r²SCAN run on chalcopyrite CuBSe2, biaxially strained by +0.5% in the (100) plane finished: threshold energy for strong absorption (10 per micrometer) = 2.684 eV, reflectivity at 589 nm = 30.07 %, RI at 589 nm = 3.428, 589 nm extinction coefficient = 0.003, RI at 193 nm = 2.706, 193 nm extinction coefficient = 1.745
HSE06 run on Cu2CoI4 (Fmm2), +1.5% biaxial strain in the (001) plane finished: threshold energy for strong absorption (10 per micrometer) = 2.723 eV, reflectivity at 589 nm = 17.42 %, RI at 589 nm = 2.433, 589 nm extinction coefficient = 0.000, RI at 193 nm = 2.441, 193 nm extinction coefficient = 0.698
TASK run on PbTe (P63/mmc, No. 194), uniaxially strained by -2% along [0001] finished: threshold energy for strong absorption (10 per micrometer) = 2.297 eV, reflectivity at 589 nm = 42.47 %, RI at 589 nm = 4.737, 589 nm extinction coefficient = 0.143, RI at 193 nm = 0.759, 193 nm extinction coefficient = 2.191 [observed: unstrained PbTe (Fm-3m): refractive index = 5.48 (at 18520 nm)]
r²SCAN run on CdZn3O4 (R-3m), +2% biaxial strain in the (0001) plane finished: threshold energy for strong absorption (10 per micrometer) = 2.878 eV, reflectivity at 589 nm = 18.11 %, RI at 589 nm = 2.474, 589 nm extinction coefficient = 0.127, RI at 193 nm = 2.071, 193 nm extinction coefficient = 0.824